Computed values

PBE gives N substituting for O (site 3 of 3) in Nb2O5 (Pbam) (1 in 20) a calculated widest gap near the Fermi level of 1.060 eV and a calculated gap between filled and empty levels of 0.905 eV. Measurements on undoped Nb2O5 (phase not stated) find a band gap of 3.4 eV (approximate).
PBEsol gives the (11-20) face of L11 NiCu (3.7 Å film) (remark: doubtful) a largest spin moment on one atom of 0.586 μB.
rev-vdW-DF2 predicts that the (11-20) face of AlGa2As3 (P3m1) (10.0 Å film) has a calculated band gap of 0.8 eV.
PET-OMAD-S (machine-learned potential) predicts that Pd4ZrSi (P-6) has an elastic constant C44 of 47.26 GPa, a highest zone-centre vibration of the computed cell of 353.4 cm⁻¹, a Poisson's ratio (Hill average) of 0.398, a longitudinal speed of sound in a polycrystal of 4.755 km/s, a transverse speed of sound in a polycrystal of 1.955 km/s and an elastic Debye temperature of 266.0 K.
PBEsol predicts that Y3Al2InN6 (P3m1) has an energy of formation of -1.1 eV per atom.
PET-OMAD-S (machine-learned potential) gives BeZnO2 (I-42d) a volume of 9 Å³ per atom.
optB88-vdW gives the (100) face of WMoSi4 (C2/m) (15.7 Å film) a work function of 4.6 eV.
PBEsol gives the (0001) face of AuCu3O2 (R-3m) (5.8 Å film) an ionization potential of 5.6 eV.
PBEsol predicts that the Ge(i)⁰ defect in SnGePAs (Cm) (36-atom cell) has a density of states within about 0.4 eV of the Fermi level of 0.282 states/eV per atom.
optB88-vdW predicts that the Br(S) defect (next to 3 W) in NbWS4 (P-6m2) (1 in 16) has a density of states within about 0.4 eV of the Fermi level of 0.367 states/eV per atom.
PBEsol gives the (010) face of NaAgH2F4 (C2/m) (3.5 Å film) an ionization potential of 6.2 eV.
PBE gives zinc-blende SnGe a volume of 30 Å³ per atom.
PBE predicts that the (11-20) face of AlCu (R-3m) (4.2 Å film) has a calculated band gap of 0.0 eV. When bulk AlCu (C2/m) is measured, the band gap is 0 eV (metallic, no gap).
optB88-vdW gives the As(S) defect (site 7 of 7) in W2Mo2S7Te (P1) (1 in 14) (remark: doubtful: it includes the strain energy of another functional's geometry) a substitution energy of 2.0 eV.
r2SCAN gives the Ga(In) defect (7-fold site) in Pt3In7 (Im-3m) (3.57% Ga) a density of states within about 0.4 eV of the Fermi level of 0.256 states/eV per atom.
PBEsol gives Pt2GeSi (Pmn2_1) a volume of 15 Å³ per atom.